{"formula": "Hg8SeTe7", "sg": "P-42m", "xc": "Stillinger-Weber (force field)", "softest optical mode frequency at q = 0 (negative if unstable) [1/cm]": 36.12}
{"formula": "rhombohedral ordered BeS0.2Te0.8", "sg": "R3m", "case": "+2% biaxial strain parallel to (10-10), zero out-of-plane strain", "xc": "r2SCAN meta-GGA", "softest optical mode frequency at q = 0 (negative if unstable) [1/cm]": 48.42}